First-principles data

formula & symmetry & case & functional & result & measured \\
\hline
orthorhombic AgAuBr4 & Ibam & no spin & r²SCAN+rVV10 & theoretical density 6.25 g/cc; cohesion energy 2.39 eV/atom & - \\
trigonal As2Cs2LaNa & P3m1 & - & r²SCAN & theoretical density 3.72 g/cc; energy above the lowest-energy combination of other phases 136 meV/atom; cohesion energy 2.82 eV/atom; total density of states (TDOS) at EF 0.04 per eV per atom & - \\
YCuOSe & R-3m & - & r²SCAN+rVV10 & theoretical density 6.20 g/cc; energy above the lowest-energy combination of other phases 40 meV/atom; cohesion energy 5.69 eV/atom & - \\
orthorhombic Cl2Mg & Pnnm & no spin & PBE & theoretical density 2.34 g/cc; cohesion energy 3.32 eV/atom & Cl2Mg (R-3m): cohesive energy = 247 kcal/mol, or 3.57 eV per atom (total bonding energy per mole of formula units); Cl2Mg (rhombohedral, R-3m): density = 2.32 g/cm³ \\
murdochite-type Mg6MnO8 & - & - & r²SCAN & theoretical density 3.73 g/cc; energy above the lowest-energy combination of other phases -13 meV/atom; cohesion energy 5.24 eV/atom & - \\
trigonal Ba2O9Ru2Sr2 & P321 & - & r²SCAN & theoretical density 6.07 g/cc; energy above the lowest-energy combination of other phases 18 meV/atom; cohesion energy 5.36 eV/atom & - \\
hexagonal KMn2O6Rh & P63/mcm & - & r²SCAN & theoretical density 4.14 g/cc; energy above the lowest-energy combination of other phases -40 meV/atom; cohesion energy 4.79 eV/atom & - \\
tetragonal Co9Ga8In2 & P4/mmm & - & r²SCAN & theoretical density 9.10 g/cc; cohesion energy 3.82 eV/atom; total density of states (TDOS) at EF 0.371 per eV per atom & - \\
pyrochlore Mn2O7Sc2 & - & - & r²SCAN & theoretical density 4.72 g/cc; energy above the lowest-energy combination of other phases -26 meV/atom; cohesion energy 6.00 eV/atom & - \\
NaCuCl3 & Pnma & - & r²SCAN & theoretical density 3.05 g/cc; energy above the lowest-energy combination of other phases 29 meV/atom; cohesion energy 3.03 eV/atom & - \\
Heusler Pd2MnSb & Fm-3m & - & r²SCAN & theoretical density 9.69 g/cc; energy above the lowest-energy combination of other phases 40 meV/atom; cohesion energy 3.94 eV/atom; total density of states (TDOS) at EF 0.32 per eV per atom & - \\
LaAu2GaGe & I4mm & - & r²SCAN & theoretical density 10.75 g/cc; energy above the lowest-energy combination of other phases -36 meV/atom; cohesion energy 4.21 eV/atom; total density of states (TDOS) at EF 0.33 per eV per atom & - \\
trigonal InMnY & P3m1 & - & r²SCAN & theoretical density 6.30 g/cc; energy above the lowest-energy combination of other phases 104 meV/atom; cohesion energy 3.56 eV/atom; total density of states (TDOS) at EF 0.53 per eV per atom & - \\
rhombohedral S3SbTl3 & R3m & - & r²SCAN & theoretical density 6.79 g/cc; energy above the lowest-energy combination of other phases -8 meV/atom; cohesion energy 2.96 eV/atom & - \\
monoclinic B3C9Sc2 & Pm & - & PBE & theoretical density 2.97 g/cc; energy above the lowest-energy combination of other phases 77 meV/atom; cohesion energy 7.22 eV/atom; total density of states (TDOS) at EF 0.16 per eV per atom & - \\
monoclinic LuO4Sb & C2/c & - & r²SCAN+rVV10 & theoretical density 8.49 g/cc; cohesion energy 5.71 eV/atom & - \\
Cr3Os & Pm-3n & - & PBE & theoretical density 11.49 g/cc; energy above the lowest-energy combination of other phases 32 meV/atom; cohesion energy 5.16 eV/atom; total density of states (TDOS) at EF 1.48 per eV per atom & - \\
cubic Na3PtSb & P213 & - & r²SCAN & theoretical density 5.82 g/cc; energy above the lowest-energy combination of other phases 178 meV/atom; cohesion energy 2.66 eV/atom; total density of states (TDOS) at EF 0.19 per eV per atom & - \\
tetragonal O4ReTl & I41/amd & - & r²SCAN & theoretical density 6.02 g/cc; energy above the lowest-energy combination of other phases 32 meV/atom; cohesion energy 5.13 eV/atom & O4ReTl (phase not stated): density = 6.89 g/cm³ \\
YMn4Ga2Ge2 & I4/mmm & - & r²SCAN+rVV10 & theoretical density 6.85 g/cc; energy above the lowest-energy combination of other phases 31 meV/atom; cohesion energy 4.02 eV/atom; total density of states (TDOS) at EF 0.25 per eV per atom & - \\
hexagonal Ba3O9Tc2Ti & P63/mmc & - & r²SCAN & theoretical density 6.60 g/cc; energy above the lowest-energy combination of other phases 1 meV/atom; cohesion energy 6.00 eV/atom & - \\
monoclinic BHO4Zn2 & P21 & - & r²SCAN & theoretical density 3.65 g/cc; energy above the lowest-energy combination of other phases 9 meV/atom; cohesion energy 4.69 eV/atom & - \\
cubic Ba3BiO & Pm-3m & - & PBE & theoretical density 6.43 g/cc; energy above the lowest-energy combination of other phases 39 meV/atom; cohesion energy 3.75 eV/atom; total density of states (TDOS) at EF 0.58 per eV per atom & - \\
AgAsO3 & C2/m & - & r²SCAN & theoretical density 6.30 g/cc; energy above the lowest-energy combination of other phases 36 meV/atom; cohesion energy 3.80 eV/atom & - \\
O3-FeNaO2 & - & - & r²SCAN & theoretical density 4.37 g/cc; cohesion energy 4.60 eV/atom & FeNaO2 (phase not stated): density = 4.05 g/cm³ \\
hexagonal Co6Ge6Li & P6/mmm & - & r²SCAN & theoretical density 8.06 g/cc; energy above the lowest-energy combination of other phases 19 meV/atom; cohesion energy 4.21 eV/atom; total density of states (TDOS) at EF 0.49 per eV per atom & density = 7.67 g/cm³ \\
rhombohedral BiSe3Y & R3m & - & r²SCAN+rVV10 & theoretical density 6.22 g/cc; energy above the lowest-energy combination of other phases 36 meV/atom; cohesion energy 4.28 eV/atom & - \\
orthorhombic LiO4ScV & Imma & - & r²SCAN+U & theoretical density 3.59 g/cc; energy above the lowest-energy combination of other phases 68 meV/atom & - \\
monoclinic RuY2Zn3 & P21/m & - & r²SCAN & theoretical density 6.85 g/cc; energy above the lowest-energy combination of other phases 23 meV/atom; cohesion energy 3.56 eV/atom; total density of states (TDOS) at EF 0.63 per eV per atom & - \\
monoclinic AgAlCl4 & P21/c & - & r²SCAN+rVV10 & theoretical density 3.06 g/cc; energy above the lowest-energy combination of other phases -3 meV/atom; cohesion energy 3.49 eV/atom & - \\
CdI2-type FeI2 & - & - & r²SCAN+U+rVV10 & theoretical density 5.31 g/cc; energy above the lowest-energy combination of other phases -197 meV/atom & density = 5.31 g/cm³ (hexagonal) \\
tetragonal Cu3PS4 & I-42m & - & r²SCAN & theoretical density 4.23 g/cc; energy above the lowest-energy combination of other phases 6 meV/atom; cohesion energy 3.73 eV/atom & - \\